Computed values

Compound & Space group & Functional & Optical dielectric constant & ε$_0$ − ε$_∞$ & RI & Double refraction & Reflectance in the transparent region below the gap & α$_{el}$ [Å³ per formula unit] \\
\hline
B6O & R-3m & DFT (r2SCAN) & 5.59 & 0.67 & 2.36 & 0.143 & 0.164 & 7.38 \\
Cu$_2$MoSe$_4$ & I$\bar{4}$2m, No. 121 & r2SCAN and r2SCAN+rVV10 & 8.22 & 0.39 & 2.87 & 0.399 & 0.233 & 27.4 \\